According to PBEsol, a Re_W center (site 2 of 2) in Mo4W3Ta (space group Pmmm, No. 47) (1-in-12 replacement) has a density of states within about 0.4 eV of the Fermi level of 0.493 states/eV per atom.
At the r²SCAN+SOC level, TiZr5N6 (space group P-3m1, No. 164) shows a density of states within about 0.4 eV of the Fermi level of 0.331 states/eV per atom.
At the HSEsol level, an In_Pd center in Al3Cu2PdZr2Sc (space group Amm2, No. 38) (1-in-4 replacement) shows a density of states within about 0.4 eV of the Fermi level of 0.458 states/eV per atom.
According to r²SCAN, Al6CoRu5 (space group P4/mmm, No. 123) has a density of states within about 0.4 eV of the Fermi level of 0.675 states/eV per atom.
At the r²SCAN level, SnZr4S8 (space group R-3m, No. 166) shows a density of states within about 0.4 eV of the Fermi level of 0.390 states/eV per atom.
According to HISS+SOC, a Ti_Nb center in Mo2Nb2C3 (space group C2/m, No. 12) (1-in-8 replacement) has a density of states within about 0.4 eV of the Fermi level of 0.306 states/eV per atom.
At the HSEsol level, Pt3VLa2Si4 (space group P-4m2, No. 115) shows a density of states within about 0.4 eV of the Fermi level of 0.348 states/eV per atom, a spin polarisation near the Fermi level of -4.74 % and a largest spin moment on one atom of 2.318 μB.
At the PBEsol level, a neutral Pt_La center in SnPt4La2Si3 (space group P-4m2, No. 115) (cell size N_atoms = 30) shows a density of states within about 0.4 eV of the Fermi level of 0.466 states/eV per atom.